Calculations on an In atom (neighbours O at 2.08, 2.16, 2.20 and 2.29 Å; H at 1.73 Å; nearest metal In at 3.26 Å; 1.73 Å from the defect) at two interstitial H from a split H2 (charge 0; as one H on metal and a hydroxyl; the metals nearest to either H are In at 1.7 Å, Ga at 2.5 Å, In at 2.7 Å, In at 2.8 Å and In at 3.0 Å) in amorphous In-Ga-O with In:Ga = 2:1 with LAK ΔSCF on r²SCAN geometries (remark: not checked against measurements; a learned potential made the glass) yield a core-level In 3d binding-energy shift (relative to its element's mean in the defect-free film) of -0.09 eV.

Calculations on the gas-phase protolysis NbCl3I2 + HI → NbCl2I3 + HCl with ωB97X-D3(BJ) yield a Nb-I distance (new bond in the first product) of 2.60 Å, a Nb-I Mayer bond order (new bond in the first product) of 1.26, a Hirshfeld charge on the Nb in the first product of 0.55 e, a H-Cl distance (new bond in the second product) of 1.28 Å and a H-Cl Mayer bond order (new bond in the second product) of 0.99.

Calculations on the reaction Cu(P(CH3)3)Cp(g) + 23/2 O3(g) → Cu(s) + P(CH3)3(g) + 4 CO2(g) + CO(g) + 23/2 O2(g) + 5/2 H2O(g) with rev-vdW-DF2 (remark: this method missed its lab check, putting depositions too far uphill) yield an electronic reaction energy of -38.66 eV, a reaction free energy with each gas at 1 bar (200 °C) of -43.65 eV, a reaction free energy with each gas at 1 bar (300 °C) of -44.72 eV and a reaction free energy with each gas at 1 bar (400 °C) of -45.77 eV.

With rev-vdW-DF2, we obtain for F_Se point defect in unsupported puckered 2D GeSe (remark: the same atoms are lower as another defect; such values missed their lab check) a transition level above valence band (0/-1) of 0.57 eV, a transition level below conduction band (0/-1) of 0.62 eV and a transition level relative to the vacuum level (0/-1) of -4.15 eV.

Calculations on the recoil ejection of Mo from the surface of 1L MoS2 with 2.9 O_S substitutions per nm² (kick along the outward normal to the Mo atom, which has 4 Mo-S and 2 Mo-O bonds to the surface and lies 1.66 Å below the highest atom, 1.40 nm² cell at 0 K) with DFT (r2SCAN) (remark: not checked against measurements) yield a frozen-atom removal energy (to take neutral Mo far away with every atom frozen) of 13.93 eV.

With r²SCAN+rVV10, we obtain for polar orthorhombic ZrO2 (space group Pca2_1) with 3.12% of the cations replaced by Y and 1.56% of the anions replaced by H (stress-free, one quasi-random Zr31YO63H cell, uniform polarization reversal with oxygen crossing the cation planes, through Pbcm) (remark: this method missed its lab check; real films switch at far lower fields) an intrinsic coercive field from the path's steepest slope (forward) of 13.5 MV/cm and an intrinsic coercive field from the path's steepest slope (backward) of 13.5 MV/cm.

With harmonic transition-state theory on rev-vdW-DF2, we obtain for the reaction SiH2I2* → SiH2I* + I* on Si-terminated PtSi(011) (axes b < a < c) precovered with 6.3 I per nm² (1.58 nm² cell) (remark: this method missed its lab check on clean surfaces' barriers; the barrier may be too high, as the path starts above the reactants' lowest state; the layer rearranges into a higher form than its reference, and a lower one may exist) a log10 of the reaction probability per collision from the gas (300 °C, if the layer doesn't block it) of -15.6.

With harmonic transition-state theory on r²SCAN+rVV10//rev-vdW-DF2, we obtain for the reaction Si3H8* → SiH3SiHSiH3* + H* on Si-terminated CoSi2(111) precovered with 2.7 Me-amd per nm² (1.49 nm² cell, Me-amd: N,N'-dimethylacetamidinate) (remark: the same calculation in rev-vdW-DF2 missed its lab check on clean surfaces' barriers; the layer has a lower arrangement that the search missed; the surface itself rearranges; the layer rearranges into a higher form than its reference, and a lower one may exist) a log10 of the forward rate constant in s⁻¹ (200 °C) of 4.0, a log10 of the forward rate constant in s⁻¹ (300 °C) of 5.4, a log10 of the forward rate constant in s⁻¹ (400 °C) of 6.5 and a log10 of the reaction probability per collision from the gas (300 °C, if the layer doesn't block it) of -7.2.